Simulation summary

Task: estimate the the RPA on formation and cohesion (on PBEsol's orbitals) result for NiAs-type IrSn in P6$_3$/mmc (remark: from white Sn).
Answer: formation energy by the RPA -0.30 eV per atom